Computed values

With HSE06, we obtain for a Si substitutional on S (Si_S) (site 1 of 3) in 6H-zinc sulfide [P6₃mc, #186] (1 in 24) (remark: doubtful: it includes the strain energy of another functional's geometry) a substitution energy of 5.09 eV.
With rev-vdW-DF2, we obtain for La₂Pd₂SiGe₃ [Amm2, #38] (remark: doubtful: it includes the strain energy of another functional's geometry) a formation energy of -0.80 eV/atom.